Simulation summary

formula & space group & system & functional & remark & d$_{NN}$(C–Mo) at q = +1 [angstrom] & distance of the C atom from the lattice site, charge +1 [angstrom] & d$_{NN}$(C–Mo) at q = 0 [angstrom] & distance of the C atom from the lattice site, charge 0 [angstrom] & d$_{NN}$(C–Mo) at q = -1 [angstrom] & distance of the C atom from the lattice site, charge -1 [angstrom] \\
\hline
2H-MoTe$_{2}$ & P6$_{3}$/mmc & molybdenum-site carbon & r2SCAN+rVV10 & this charge state isn't settled & 1.96 & 2.73 & 1.96 & 2.69 & 1.96 & 2.65 \\